Calculated properties

(10-10) hexagonal BaCa2FH5 surface (P-62m, No. 189) by DFT (r2SCAN) => surface formation energy 0.45 J/m²
(111) cubic magnesium palladium boride Mg2Pd6B surface (Fm-3m, No. 225) by DFT (r2SCAN) => workfunction 4.52 eV
CoIr4Zn2SiB2 (P4/mbm) by DFT (r2SCAN) (remark: the magnetic order is undecided) => total magnetic moment per atom 0.00 Bohr magnetons per atom
monoclinic Hf-Ni-Pd-Pt compound Hf2Ni2Pd3Pt (Cm, No. 8) by DFT (r2SCAN) => shear modulus of elasticity 93 GPa, elastic modulus 243 GPa